CsLiBe2I4Br2 (space group P1); r2SCAN, static, by perturbation theory; d_powder(ω = 0) 2.04 pm/V; static SHG coefficient d for parallel polarizations in the optimal direction 3.97 pm/V